DFT results

| compound | symmetry | case | functional | remark | initial-state contribution to the Ga 2p core-level shift relative to substitutional Ga on the Si site in charge state -1 [eV] |
|---|---|---|---|---|---|
| diamond cubic Si | Fd-3m, #227 | substitutional gold dopant neighboring a substitutional gallium dopant (AuSi–GaSi), charge -2, atom: Ga with 3 Si at 2.38 to 2.39 Å and 1 Au at 2.61 Å, part of the defect | r2SCAN ΔSCF | such values missed their lab check, which had only other elements; one k-point can split like atoms by about 0.3 eV | 0.21 |